We ran DFT (r2SCAN) on Si2GeC (space group P-4m2) (remark: doubtful: it includes the strain energy of another functional's geometry) and found that its SiC–SiGe mixing energy (F-43m endmembers as reference) is 457.9 meV per atom.